Calculations on a substitutional Si impurity at the Te site in stannite-type Cu2HgSnTe4 (1 of 16 replaced) with r²SCAN+D3(BJ)-ATM+SOC (remark: doubtful: it includes the strain energy of another functional's geometry) yield a substitution energy E_sub of 1.62 eV.

Calculations on neutral W on the Mo site (next to 8 W) in tetragonal Mo5W2 (I4/mmm) (supercell of 35 atoms, under tungsten-rich conditions) with SevenNet-l3i5 (machine-learned potential) yield a ΔE_f of 0.03 eV.

Calculations on a neutral La vacancy in La2Ni2Ga (Cmmm) (30-atom cell, from the pure elements) with r²SCAN+rVV10 yield a ΔE_f of 3.32 eV.

Calculations on CaCu2O3 (Pmmn) with TM yield a density of states within about 0.4 eV of the Fermi energy of 0.280 states/eV per atom.